Formula, Space group, Case, measured, Method, Remark, Result
GaAlAsSb, P3m1, -, -, GGA-PBEsol, -, volume 26.0 Å³/atom
ZrTiC2, R-3m, "(11-20) surface, 4.8 Å film", -, GGA-PBE, -, surface energy 3.31 J/m2
ScSbSeTe2, -, "neutral selenium antisite on the antimony site (Se_Sb) in a sheet, 35-atom supercell, referenced to the pure elements", -, optB88-vdW, doubtful: it includes the strain energy of another functional's geometry, formation energy 0.97 eV
R8 germanium, -, "substitutional tin (Sn_Ge) (site 1 of 2), 12.5% Sn-doped", -, GFN1-xTB (tight binding), "doubtful: the cells may differ in a second way, such as a distortion that only some of them made, so their differences needn't come from the stated change", density of states within about 0.4 eV of the Fermi level 0.312 states/eV per atom
VWCN, R3m, "(11-20) surface, 6.0 Å film", -, GGA-PBE, -, calculated band gap 0.00 eV
(001) tetragonal CoCu2 surface, I4/mmm, 11.0 Å slab, -, PET-OMat-S (machine-learned potential), -, surface energy 1.59 J/m2
monoclinic MgCd2ZnS4, Pm, "chlorine incorporated on the sulfur sublattice (Cl_S) (next to 1 Cd, 2 Mg and 1 Zn), biaxial ε_∥ = -1.2% in (001) ∥ {10-10}_hex of the parent lattice, 25% Cl-doped", -, GGA-PBE, -, calculated widest gap near the Fermi level 0.776 eV; calculated gap between filled and empty levels 0.000 eV
galena (PbS), Fm-3m, -, "shear modulus = 32.6 GPa (galena, isotropic mean value for mineral), Young's modulus = 70.2 GPa (rock salt, ultrasonic sound velocity), C11 = 127 GPa (rock salt, 300 K), C12 = 29.8 GPa (cubic), C44 = 24.8 GPa (300 K), Poisson's ratio = 0.27 (cubic, polycrystal, 293 K)", GGA-PBE, -, shear modulus (Hill average) 29.68 GPa; Young's modulus (Hill average) 74.91 GPa; elastic constant C11 122.5 GPa; elastic constant C12 17.52 GPa; elastic constant C44 19.87 GPa; Poisson's ratio (Hill average) 0.262